Ir2CuGa (Fm-3m, No. 225), 193Ir Mössbauer spectroscopy by r²SCAN => δIS (Ir, rel. to Ir metal) -1.11 mm/s, quadrupole splitting (QS) at the Ir site 0.00 mm/s
CaH2Cl6 (C2/c, No. 15) by r2SCAN+rVV10 shifted to the HSE06 gap => direct absorption onset at α = 1 μm⁻¹ 5.53 eV, calculated onset energy in excess of the band gap Eg 0.85 eV, direct absorption onset at α = 10 μm⁻¹ 5.60 eV, α_direct at λ = 589 nm 0.00 per μm, ideal solar cell efficiency for a 0.5 μm thick absorber with direct absorption only 0.0 %